Calculated properties

Formula & Space group & Method & Result \\
\hline
Ti4AlSnC2 & P-6m2 & r2SCAN & imaginary dielectric function ε$_{2}$ (interband only) at 3 eV 16; imaginary dielectric function ε$_{2}$ (interband only) at 5 eV 11 \\
orthorhombic MoRhPt & Imm2 & r2SCAN & D(E$_{F}$) with spin-orbit interaction 0.61 per eV per atom \\
Zr3Co8Ni & R3m & r2SCAN & Zr 4d projected DOS at the Fermi level (states/eV per Zr atom) 0.66; Co 3d projected DOS at the Fermi level (states/eV per Co atom) 0.86; Ni 3d projected DOS at the Fermi level (states/eV per Ni atom) 0.90 \\
monoclinic Na$_{2}$HPO$_{3}$ (sodium phosphite) & P2$_{1}$/c & r2SCAN & m$_{e}$* (DOS) 2.6 m_e; effective density of states in the conduction band at 300 K 1.1e+20 cm⁻³; energy separation to the next conduction band 0.26 eV; effective mass of a hole (m*$_{h}$) 15 m_e; hole density-of-states effective mass 9.5 m_e; N$_{v}$ at 300 K 7.3e+20 cm⁻³ \\
hexagonal BaY$_{2}$Si$_{6}$ & P6/mmm & r2SCAN & width of the hyperbolic region 0.00 eV; average interband ε₂ between 800 and 2500 nm 52 \\
orthorhombic ZnScInSe$_{3}$ & Cmcm & r2SCAN+rVV10 & volume per atom 24.1 A^3/atom \\
Ag2NiNpO6 & R-3 & r2SCAN+U & DOS at E$_{F}$ 0.45 per eV per atom \\
orthorhombic Mg$_{3}$Ga$_{9}$Al$_{2}$ & Immm & r2SCAN & formation enthalpy -0.03 eV atom⁻¹ \\